Within r2SCAN, AlBN₂ (space group P3m1) (-2.25% strain along the [11̄00] axis, no transverse cell relaxation) is found to have a directionally averaged hole effective mass (harmonic mean) of 0.832 m0.
Within PBEsol, Zn₃STe₂ (space group I4̄m2) is found to have a directionally averaged hole effective mass (harmonic mean) of 0.210 m0, a G_H of 26.37 GPa, an E_VRH of 68.63 GPa, an elastic stiffness c11 of 100.8 GPa and an elastic stiffness c12 of 27.58 GPa.
O3-NaScO₂ (+2% biaxial (0001) strain at constant perpendicular cell length) was studied in PBEsol (remark: doubtful), where its directionally averaged hole effective mass (harmonic mean) equals 0.972 m0.
Within PBEsol, Nb₄Fe₄Sb₃As (space group P4̄3m) is found to have a directionally averaged hole effective mass (harmonic mean) of 1.144 m0, a G_H of 90.34 GPa, an E_VRH of 233.7 GPa, an ω_max(Γ) of the simulation cell of 339.8 cm^-1, an E_mix (ref. NbFeSb and NbFeAs, both F4̄3m) of 24.06 meV/atom and a Poisson's ratio ν_H in the Hill approximation of 0.293.